Computed values

r2SCAN run on Ba4PdIn3 in Pmm2, orthorhombic finished: hydrostatic bulk modulus = 23.7 GPa